First-principles data

Calculations on ThTi₂Ge₂C (P4/mmm) with r²SCAN yield a density of 7.88 g/cm³, a cohesive energy per atom of 5.96 eV/atom and an electronic density of states at the Fermi level N(EF) of 0.534 per eV per atom. Calculations on Ra₂MnSiO₆ (P3̄m1) with r²SCAN+U yield a maximum magnetic moment on an individual atom of 2.61 μB, a magnetization of 0.00 T and a magnetic energy difference ΔE = E_other − EFM (lowest-energy other order) of -3 meV per magnetic atom. Calculations on NiPdF₄ (P4̄2₁m) with r²SCAN yield a density of 5.35 g/cm³, a ΔE vs. competing phases of 15 meV per atom and a cohesive energy per atom of 3.86 eV/atom. With PET-MAD, harmonic, on a structure that the potential relaxed and DFT didn't, we obtain for Rb₂K₃LaCl₈ (R3̄m) a lowest zone-center optical phonon frequency (MLIP, imaginary shown as negative) of 40 cm-1, a highest Γ-point phonon frequency without LO-TO splitting (machine-learning potential) of 240 cm-1, a lowest phonon frequency at cell-doubling wavevectors from a machine-learning potential (negative if imaginary) of 18 cm-1, a MLIP minimum phonon frequency ω_min (negative if imaginary, otherwise 0) of 0 cm-1, a maximum phonon frequency (machine-learning potential) of 243 cm-1 and an average vibrational frequency calculated with a machine-learned force field of 113 cm-1. With r²SCAN, we obtain for Mg₃Cd₃Bi₄ (P3m1) a net magnetization of 0.0 Bohr magnetons per atom. With GGA-PBE, we obtain for LuB (R3̄m) a density of 9.91 g/cm³, a ΔE vs. competing phases of 48 meV per atom, a cohesive energy per atom of 5.68 eV/atom and an electronic density of states at the Fermi level N(EF) of 0.71 per eV per atom. With GGA-PBE, we obtain for KCa2IO6 (P-31m) a density of 2.82 g/cm³ and a cohesive energy per atom of 4.21 eV/atom. With r²SCAN, we obtain for Mg₂PdPt (P4/mmm) a formation energy from the elements of -0.8 eV/atom. Calculations on Rb₂MoBr₆ (P4/mnc) with r²SCAN+U+rVV10 yield a maximum magnetic moment on an individual atom of 1.60 μB, a magnetization of 0.00 T and a magnetic energy difference ΔE = E_other − EFM (lowest-energy other order) of -4 meV per magnetic atom. Calculations on caesium arsenide (Cs₃As) (P6₃/mmc) with r²SCAN yield a net magnetization of 0.0 Bohr magnetons per atom. With r²SCAN+rVV10, under hydrostatic pressure, we obtain for Pb₂HgCl₆ (P1̄) a bulk modulus from hydrostatic compression of 17 GPa. Calculations on La₂SeCl₂F₂ (R3̄m) with r²SCAN+rVV10 yield a net magnetization of 0.0 Bohr magnetons per atom. Calculations on caesium metavanadate (CsVO₃) (Pbcm) with r²SCAN yield a formation energy from the elements of -2.6 eV/atom. With r²SCAN, we obtain for LuAuGe (P6₃mc) a volume per atom of 21 Å³/atom. Calculations on PdPtBr₄ (P4̄n2) (no spin) with r²SCAN+rVV10 yield a formation energy from the elements of -0.3 eV/atom. Calculations on Mg₂BeSe₃ (Imm2) with r²SCAN yield a net magnetization of 0.0 Bohr magnetons per atom. Calculations on Cs₄IO(IO₃)₃ (P1) with r²SCAN+rVV10 yield a volume per atom of 22 Å³/atom. With PBE, unrelaxed, we obtain for iron mononitride (FeN) (P4₂/mmc) an average altermagnetic spin-splitting energy at the PBE level of 0.398 eV, a max. AM spin splitting (DFT-PBE) of 1.17 eV, a PBE transport spin polarisation along the most favourable direction of 21 % and a largest on-site moment m_max in GGA-PBE of 2.27 μB. With r²SCAN+rVV10, we obtain for GaHCl₂ (P1̄) a density of 2.72 g/cm³ and a cohesive energy per atom of 2.91 eV/atom. With GGA-PBE, we obtain for Cs₃TlSn₄ (R3m) a formation energy from the elements of -0.2 eV/atom. Calculations on NbVO₄ (I4₁md) with GGA-PBE yield a formation energy from the elements of -2.5 eV/atom. With r²SCAN+U, with Eu²⁺ and U = 5 eV, we obtain for PbFCl-type EuBrF (P4/nmm) a bottom of the unoccupied 4f states (r2SCAN+U) of 12.5 eV and a position of the highest occupied 4f level (r2SCAN+U) of 1.9 eV. With HSE, we obtain for La6Sn3Br2Cl4 (P3m1) a calculated lowest direct bandgap of 0.78 eV. With r²SCAN, we obtain for MnIr₂ (Pnma) a maximum magnetic moment on an individual atom of 3.43 μB, a magnetization of 0.00 T, an absolute DOS spin polarization at EF of 0.0 % and a magnetic energy difference ΔE = E_other − EFM (lowest-energy other order) of -165.9 meV per magnetic atom.